Co8Ni23In (P4/mmm) by DFT (r2SCAN) → volumetric mass density 9.17 g cm⁻³, decomposition energy ΔEd (compound minus competing phases) 65 meV/atom, E_coh 4.56 eV per atom, DOS at EF 1.20 per eV per atom
Ti4C3 (C2/m) by DFT (r2SCAN) → volumetric mass density 4.65 g cm⁻³, E_coh 6.88 eV per atom, DOS at EF 0.37 per eV per atom
Ca8Pt7GeF48 (R-3) by r2SCAN0 → volumetric mass density 4.68 g cm⁻³, decomposition energy ΔEd (compound minus competing phases) 0 meV/atom
KMg3Ga8 (P3m1), no spin by DFT (r2SCAN) → volumetric mass density 4.13 g cm⁻³, E_coh 2.45 eV per atom, DOS at EF 0.286 per eV per atom